In-Zn-O in the amorphous phase (In:Zn at. ratio 1:1), In atom (with a share of the trapped electrons; neighbours O at 2.15, 2.28, 2.28 and 2.30 Å; nearest metal In at 2.96 Å; 5.11 Å from the defect) at interstitial H (charge -1; as a hydroxyl; nearest metals Zn at 2.6 Å, Zn at 2.6 Å, In at 2.7 Å, In at 2.7 Å and Zn at 3.0 Å) / LAK ΔSCF on r2SCAN geometries (remark: not checked against measurements; a learned potential made the glass; it may ionize in a larger cell; metals trap two of the electrons, and in HSE06 such forms are almost never as stable as charge +1; includes a lasting rearrangement of the glass; without the cell's charged background, about 0.2 eV higher per unit of positive charge) / In 3d XPS binding energy shift vs. the mean over In atoms in the defect-free film: 0.04 eV